alpha-quartz silica in P3221, -1% strain applied along the [0001] axis by HSE06@PBE => theoretical energy gap 7.69 eV [experiment: unstrained SiO2 (α-quartz, P3121): band gap 8.9 eV]